Calculated properties

A neutral O-site vacancy (site 1 of 3) in monoclinic HfSrP₂O₈ (C2/m, #12) (36-atom simulation cell, with respect to the elemental phases) was studied in BLYP (remark: doubtful: it includes the strain energy of another functional's geometry), where its defect formation energy equals 4.21 eV. Within r2SCAN, B substituting for Si in tetragonal CdSiAs₂ (P4̄m2, #115) (1 out of 8) is found to have a density of states within about 0.4 eV of the Fermi level of 0.237 states/eV per atom. Within AM05, a (101)-oriented tetragonal V-Pt compound V₂Pt surface (I4/mmm, #139) (slab thickness = 12.9 Å) is found to have a density of states within about 0.2 eV of the Fermi level of 0.994 states/eV per atom. Within HSE06, Mg substituting for Pd in VPd3 (Pm-3m) (1 in 24) is found to have a density of states within about 0.4 eV of the Fermi level of 0.327 states/eV per atom, a spin polarisation near the Fermi level of 23.29 % and a largest spin moment on one atom of 2.034 μB. Within r2SCAN, tetragonal Mg-Pd compound Mg₂Pd (I4/mcm, #140) is found to have a volume of 18.8 Å³/atom. trigonal ZnMgSrSb₂O₈ (P3, #143) was studied in r2SCAN (remark: doubtful), where its hole mass (harmonic mean over directions) equals 6.151 m_e. orthorhombic NiCoMn₂Ba₂P₄ (C222, #21) was studied in r2SCAN, where its mean distance from Ni to its 4 nearest neighbours equals 2.239 Å. NbIr (Pmma) was studied in r²SCAN+SOC, where its density of states within about 0.4 eV of the Fermi level equals 0.848 states/eV per atom.